compound; system; method; remark; result
slab model of the orthorhombic Pca21 HfO₂ (111) surface (free-standing, 5 cation layers); polar axis c, at +3% biaxial strain, bare; r²SCAN+rVV10; not checked against measurements; "energy of the equally strained crystal that it was cut from relative to the bulk monoclinic (P21/c) phase without strain 112.7 meV per cation; vacuum level at the polarization's positive face minus that at its negative face -0.81 eV"
slab model of the orthorhombic Pca21 Hf₀.₅Zr₀.₅O₂ (101) surface (free-standing, 8 cation layers); polar axis c, Hf and Zr in alternate planes, at +1.5% biaxial strain, bare; r²SCAN on r²SCAN+rVV10 geometries; not checked against measurements; energy of the equally strained crystal that it was cut from relative to the bulk monoclinic (P21/c) phase without strain 66.1 meV per cation
slab model of the orthorhombic Pca21 ZrO₂ (010) surface (free-standing, 6 cation layers); polar axis c, at +1.5% biaxial strain, bare; one-shot HSE06 on r²SCAN+rVV10 orbitals and geometries; not checked against measurements; energy of the equally strained crystal that it was cut from relative to the bulk monoclinic (P21/c) phase without strain 82.4 meV per cation